W in P6/mmm by r2SCAN meta-GGA (remark: without LO-TO splitting) → ω<sub>max</sub>(Γ) 173 cm-1
PbAgLa in P6<sub>3</sub>mc by HSE06 hybrid DFT (remark: without LO-TO splitting) → ω<sub>max</sub>(Γ) 138 cm-1
InCaN in P4/nmm by PET-MAD-S 1.6 (machine-learned potential) (remark: without LO-TO splitting) → ω<sub>max</sub>(Γ) 648 cm-1
GaIn<sub>2</sub>NSb<sub>2</sub> in P3m1 by DFT (PBEsol) (remark: without LO-TO splitting) → ω<sub>max</sub>(Γ) 495 cm-1
calcium pyrovanadate in C2/m by PET-MAD-S 1.6+D3(BJ) (machine-learned potential) (remark: without LO-TO splitting) → ω<sub>max</sub>(Γ) 915 cm-1
Sr3InO in Pm-3m, -1% biaxial strain in the (001) plane by r2SCAN meta-GGA (remark: without LO-TO splitting) → ω<sub>max</sub>(Γ) 242 cm-1
barium hexafluoroplumbate(IV) in R-3m by r2SCAN meta-GGA (remark: without LO-TO splitting) → ω<sub>max</sub>(Γ) 531 cm-1
Mo<sub>2</sub>Nb in Cmcm by DFT (PBEsol) (remark: without LO-TO splitting) → ω<sub>max</sub>(Γ) 264 cm-1
ordered GaAs<sub>0.2</sub>Sb<sub>0.8</sub> in I-4m2 by DFT (PBEsol) (remark: without LO-TO splitting) → ω<sub>max</sub>(Γ) 238 cm-1
beta-platinum(IV) oxide, -4.5% [001] uniaxial strain by SG4 (remark: without LO-TO splitting) → ω<sub>max</sub>(Γ) 707 cm-1 [measured: unstrained PtO2 (α, P-3m1): highest zone-centre phonon = 560 cm⁻¹ (Eg, highest of Raman-active modes only, Raman scattering)]
ordered Ga<sub>0.2</sub>In<sub>0.8</sub>As<sub>0.6</sub>P<sub>0.4</sub> in R3m, under 1 GPa by GFN1-xTB (tight binding) (remark: without LO-TO splitting) → ω<sub>max</sub>(Γ) 352 cm-1
In<sub>4</sub>PNSb<sub>2</sub> in Amm2 by DFT (PBEsol) (remark: without LO-TO splitting) → ω<sub>max</sub>(Γ) 413 cm-1